MnCdCl4, two-dimensional crystal, -2% uniaxial strain in its plane, at right angles to a shortest lattice vector; HSE06; ionization potential: 7.84 eV
Pt4SnSe10, two-dimensional crystal, +2% biaxial strain in its plane; PBE; ionization potential: 5.55 eV
Al2SeS, two-dimensional crystal; PBEsol (remark: doubtful); ionization potential: 5.33 eV
ScTeCl, sheet, -1% uniaxial strain along a shortest lattice vector; PBEsol; ionization potential: 6.98 eV
NbSeI2, two-dimensional crystal, -2.4% biaxial strain in its plane; PBEsol; ionization potential: 5.10 eV
Mo2S3Se, two-dimensional crystal, +1.5% uniaxial strain along a shortest lattice vector; r2SCAN (remark: doubtful); ionization potential: 5.70 eV
BiSb3Se6, two-dimensional crystal; revPBE (remark: doubtful); ionization potential: 5.05 eV
InGe2SbS5, two-dimensional crystal; LDA (remark: doubtful); ionization potential: 5.69 eV
MoSeTe, two-dimensional crystal; PBE (remark: doubtful); ionization potential: 5.50 eV
Ge2MoCrTe6, two-dimensional crystal, +2% uniaxial strain in its plane, at right angles to a shortest lattice vector, other dimensions held; PBE; ionization potential: 5.09 eV
Bi2Te2Se, two-dimensional crystal, +1.6% biaxial strain in its plane; r2SCAN+D3(BJ); ionization potential: 5.74 eV
GeSe, two-dimensional crystal; PBE; ionization potential: 5.14 eV
SnGeSeTe, two-dimensional crystal; LDA (remark: doubtful); ionization potential: 4.14 eV
SnTiHf2S8, two-dimensional crystal, +0.8% biaxial strain in its plane; HSE06; ionization potential: 6.92 eV
NbReS2Te2, two-dimensional crystal; PBEsol (remark: doubtful); ionization potential: 4.41 eV
BiSbTe3, sheet; AM05; ionization potential: 5.00 eV